- Bi2Gd4O9 [I4/m]: r²SCAN ρ 7.54 g/cc, E_hull (compound itself excluded from the hull) 26 meV atom⁻¹, cohesive energy (E_coh) 5.99 eV/atom
- HgSe [C2/c]: r2SCAN+rVV10 ρ 8.41 g/cc, E_hull (compound itself excluded from the hull) 35 meV atom⁻¹, cohesive energy (E_coh) 1.94 eV/atom; vs measured: HgSe (F-43m): cohesive energy = 1.82 eV per atom (298 K); HgSe (tiemannite, F-43m): density = 8.39 g/cm³
- Ni25Si9 [P-3]: r²SCAN ρ 7.90 g/cc, E_hull (compound itself excluded from the hull) 12 meV atom⁻¹, cohesive energy (E_coh) 5.10 eV/atom, density of states at the Fermi level 0.56 per eV per atom
- (H3O)6Sn2SbCl18·24H2O [P-1], without spin polarization: r2SCAN+rVV10 ρ 1.99 g/cc, cohesive energy (E_coh) 3.41 eV/atom, density of states at the Fermi level 0.095 per eV per atom
- Ga2IrLiMg3Pt [P-4m2]: r2SCAN+rVV10 ρ 8.33 g/cc, E_hull (compound itself excluded from the hull) 74 meV atom⁻¹, cohesive energy (E_coh) 3.87 eV/atom, density of states at the Fermi level 0.35 per eV per atom
- Al2BeO4 [Imma]: r²SCAN ρ 3.69 g/cc, E_hull (compound itself excluded from the hull) 85 meV atom⁻¹, cohesive energy (E_coh) 6.34 eV/atom; vs measured: Al2BeO4 (olivine, Pnma): density = 3.69 g/cm³ (single crystal)
- BeNi2Si [Pmn2_1]: r²SCAN ρ 6.48 g/cc, E_hull (compound itself excluded from the hull) 66 meV atom⁻¹, cohesive energy (E_coh) 4.90 eV/atom, density of states at the Fermi level 0.31 per eV per atom
- ordered Hf0.5Zr0.5Au [P4mm]: r²SCAN ρ 14.05 g/cc, E_hull (compound itself excluded from the hull) 1 meV atom⁻¹, cohesive energy (E_coh) 5.32 eV/atom, density of states at the Fermi level 0.50 per eV per atom
- BaInSe [P4/nmm]: r2SCAN+rVV10 ρ 5.45 g/cc, E_hull (compound itself excluded from the hull) 109 meV atom⁻¹, cohesive energy (E_coh) 4.01 eV/atom, density of states at the Fermi level 0.08 per eV per atom
- Ni4SmSn2 [I4/mcm]: r²SCAN ρ 9.10 g/cc, E_hull (compound itself excluded from the hull) -3 meV atom⁻¹, density of states at the Fermi level 0.58 per eV per atom
- La3O24ThW6 [P1], without spin polarization: HSE ρ 6.90 g/cc
- Ac3Au3Sb4 [I-43d]: r²SCAN ρ 10.23 g/cc, E_hull (compound itself excluded from the hull) -90 meV atom⁻¹, cohesive energy (E_coh) 4.18 eV/atom
- GeOsRu3Si3 [P2_1]: r²SCAN ρ 10.04 g/cc, E_hull (compound itself excluded from the hull) 44 meV atom⁻¹, cohesive energy (E_coh) 6.08 eV/atom
- Sc4Si3 [I-43d]: r²SCAN ρ 3.19 g/cc, E_hull (compound itself excluded from the hull) 63 meV atom⁻¹, cohesive energy (E_coh) 5.07 eV/atom, density of states at the Fermi level 0.13 per eV per atom
- EuO19Ta7 [P321]: r²SCAN ρ 8.51 g/cc, E_hull (compound itself excluded from the hull) -10 meV atom⁻¹, cohesive energy (E_coh) 7.28 eV/atom
- CaCu4La [P6/mmm]: r²SCAN ρ 5.97 g/cc, E_hull (compound itself excluded from the hull) 27 meV atom⁻¹, cohesive energy (E_coh) 3.72 eV/atom, density of states at the Fermi level 0.60 per eV per atom
- BeSO4 [R-3]: r2SCAN+rVV10 ρ 2.52 g/cc, E_hull (compound itself excluded from the hull) 37 meV atom⁻¹, cohesive energy (E_coh) 5.04 eV/atom; vs measured: BeSO4 (I-4): density = 2.44 g/cm³ (298 K)
- NiTe3Ti [P6_3mc]: r2SCAN+rVV10 ρ 6.93 g/cc, E_hull (compound itself excluded from the hull) 102 meV atom⁻¹, cohesive energy (E_coh) 3.96 eV/atom, density of states at the Fermi level 0.42 per eV per atom
- CNbW [P4/nmm]: r²SCAN ρ 12.20 g/cc, E_hull (compound itself excluded from the hull) 60 meV atom⁻¹, cohesive energy (E_coh) 7.73 eV/atom, density of states at the Fermi level 0.45 per eV per atom
- Ba4IrO6 [R-3c]: r²SCAN ρ 7.25 g/cc, E_hull (compound itself excluded from the hull) -9 meV atom⁻¹, cohesive energy (E_coh) 5.32 eV/atom
- AuBiSe2 [P2/m]: r2SCAN+rVV10 ρ 8.98 g/cc, E_hull (compound itself excluded from the hull) 134 meV atom⁻¹, cohesive energy (E_coh) 3.10 eV/atom
- O11Pb3Sb3 [Pn-3]: r²SCAN ρ 8.43 g/cc, E_hull (compound itself excluded from the hull) 62 meV atom⁻¹, cohesive energy (E_coh) 4.20 eV/atom
- Lu6O12W [R-3]: r²SCAN ρ 9.76 g/cc, E_hull (compound itself excluded from the hull) -10 meV atom⁻¹, cohesive energy (E_coh) 7.18 eV/atom
- TaPt4 [I4/m]: r²SCAN ρ 20.49 g/cc, E_hull (compound itself excluded from the hull) 58 meV atom⁻¹, cohesive energy (E_coh) 6.73 eV/atom, density of states at the Fermi level 0.98 per eV per atom